With rev-vdW-DF2, we obtain for a neutral C interstitial in Cr3As (Pm-3n) (32-atom cell, from the pure elements) (remark: doubtful: it includes the strain energy of another functional's geometry) a formation enthalpy of 4.07 eV. With DFT-PBEsol, we obtain for neutral gallium on the bismuth site in BiGaO3 (Cm) (relative to the pure elements, supercell of 30 atoms) a formation enthalpy of 0.21 eV. Calculations on neutral lithium on the lanthanum site in double perovskite LiLa2ReO6 (relative to the pure elements, supercell of 40 atoms) with MACE-MPA-0 (machine-learned potential) yield a formation enthalpy of 3.45 eV. Calculations on a neutral missing tin atom (site 1 of 2) in Pb3TiSn2O9 (P3m1) (relative to the pure elements, supercell of 30 atoms) with MS1 (remark: doubtful: it includes the strain energy of another functional's geometry) yield a formation enthalpy of 9.35 eV. With DFT-r2SCAN, we obtain for a neutral missing platinum atom in ScHfPtPd (F-43m) (relative to the pure elements, supercell of 32 atoms) a formation enthalpy of 3.28 eV. Calculations on a neutral Fe vacancy in LaFeO3 (Imma) (40-atom cell, from the pure elements) with DFT-PBEsol (remark: doubtful) yield a formation enthalpy of 1.06 eV. With DFT-HSE06, we obtain for a neutral missing zinc atom in NiAu2Zn (P4/mmm) (relative to the pure elements, supercell of 32 atoms) (remark: doubtful: it includes the strain energy of another functional's geometry) a formation enthalpy of 1.50 eV. With DFT-HSE06, we obtain for a neutral missing ruthenium atom in Ru2GaP (P4/mmm) (relative to the pure elements, supercell of 32 atoms) (remark: doubtful: it includes the strain energy of another functional's geometry) a formation enthalpy of 2.00 eV. With vdW-DF-cx, we obtain for a neutral missing potassium atom (8-fold site) in K2As3 (Fmmm) (30-atom supercell, K-rich conditions) (remark: doubtful: it includes the strain energy of another functional's geometry) a formation enthalpy of 2.07 eV. With DFT-PBEsol, we obtain for neutral titanium on the iridium site in Ti2IrRh9 (P4/mmm) (relative to the pure elements, supercell of 48 atoms) (remark: doubtful) a formation enthalpy of -2.68 eV. With HSE06+D3(BJ), we obtain for neutral selenium on the sulfur site (site 2 of 2) in Mo2S2SeTe (P-6m2) (relative to the pure elements, supercell of 36 atoms) (remark: doubtful: it includes the strain energy of another functional's geometry) a formation enthalpy of 0.26 eV. With DFT-HSE06, we obtain for a neutral missing oxygen atom (next to 1 Cr, 1 Mn and 1 W) in MnCr2WO8 (Cmmm) (relative to the pure elements, supercell of 24 atoms) (remark: not the ground state; doubtful: it includes the strain energy of another functional's geometry) a formation enthalpy of 2.55 eV. Calculations on a neutral Pd-on-Pt antisite in TaRuPtPd (Pmmm) (32-atom cell, from the pure elements) with r2SCAN+SOC (remark: doubtful: it includes the strain energy of another functional's geometry) yield a formation enthalpy of 0.55 eV. Calculations on neutral antimony on the phosphorus site in GaB4P4Sb (I-4) (relative to the pure elements, supercell of 30 atoms) with DFT-PBEsol yield a formation enthalpy of 1.98 eV. Calculations on neutral molybdenum on the ruthenium site in Mo5RuIrAl (Pmm2) (relative to the pure elements, supercell of 32 atoms) with MACE-MPA-0 (machine-learned potential) yield a formation enthalpy of -0.13 eV. With PET-OMAD-S (machine-learned potential), we obtain for neutral interstitial hydrogen in Y2ZrPd9 (P4/mmm) (relative to the pure elements, supercell of 24 atoms) a formation enthalpy of -0.37 eV.